DFT results

Calculations on Ge₂Ga₂Te₅ [P3̄m1] (biaxially strained by -1.5% in the (0001) plane) with rev-vdW-DF2 yield a cell parameter a of 4.060 Å, a c-axis lattice parameter of 16.87 Å, a calculated density of 6.363 g/cc, an avg. NN distance rNN of 2.825 Å, a smallest first-neighbour distance of germanium of 2.885 Å and a longest center-to-vertex distance in the Ge coordination polyhedron of 2.969 Å.

With PBE+D3(BJ), we obtain for HfTiSe₄ [C2/m] a volume per atom of 22.4 Å³ per atom.

Calculations on CrTaC2 [P4/mmm] with GGA-PBE yield a DOS near EF (about ±0.2 eV) of 0.501 states/eV per atom, an average electron speed at the Fermi level of 3.394 10⁵ m/s, a degree of spin polarisation around EF of 44.37 %, a Voigt–Reuss–Hill shear modulus of 183.3 GPa, a Hill-averaged Young's modulus of 448.6 GPa and an elastic modulus C11 of 532.8 GPa.

Calculations on MgSiO3 [Imm2] (started as Imm2) with MS2 (remark: doubtful) yield a harmonic average of the effective mass of holes over crystal directions of 1.311 m0.

Calculations on a 2D slab of germanium(II) selenide (+2.4% uniaxial strain along the shortest lattice vector) with GGA-PBEsol yield a cell parameter a of 4.033 Å, a cell length b of 3.994 Å, an avg. NN distance rNN of 2.500 Å, a thickness between the outermost atoms of 2.651 Å, a smallest first-neighbour distance of germanium of 2.500 Å and a longest center-to-vertex distance in the Ge coordination polyhedron of 2.996 Å.

Calculations on wurtzite InN [P63mc] (-2.25% biaxial strain in the (11-20) plane, other dimensions held) with GFN1-xTB (tight binding) yield an E(ε) − E(0) of 10.26 meV/atom and a mean in-plane stress σ∥ (positive = tensile) of -4.415 GPa.

Calculations on Al₂AsBi [P3m1] with LDA yield a wavenumber of the lowest-lying optical phonon at the Brillouin zone centre (negative if imaginary) of 29.74 1/cm.

Calculations on Zr2SbN2 [I4/mmm] (at 2 GPa) with LDA (remark: without LO-TO splitting) yield a highest optical phonon frequency at Γ of 724 1/cm.